{"formula": "SnAl2ZnN4", "sg": "I-4, #82", "xc": "PBEsol", "c13 [GPa]": 139.8, "c33 [GPa]": 239.9, "c44 [GPa]": 134.4, "Poisson's ratio (Voigt–Reuss–Hill average)": 0.278, "longitudinal acoustic velocity (polycrystalline average) [km/s]": 7.578, "aggregate shear-wave velocity VS [km/s]": 4.205}
{"formula": "LaCaPTe", "sg": "R3m, #160", "xc": "r2SCAN", "directionally averaged hole effective mass (harmonic mean) [m₀]": 0.412, "Voigt–Reuss–Hill shear modulus [GPa]": 33.70, "E_VRH [GPa]": 83.61, "c11 [GPa]": 99.58, "c12 [GPa]": 29.82}
{"formula": "cubic mercury(II) telluride", "sg": "F-43m, #216", "case": "+2.4% biaxial strain in the (001) plane", "xc": "SOGGA", "wavenumber of the lowest-lying optical phonon at the Brillouin zone centre (negative if imaginary) [1/cm]": 105.6}
{"formula": "Mg4PbS3Se2", "sg": "C2/m, #12", "xc": "PBEsol", "formation energy [eV/atom]": -1.18}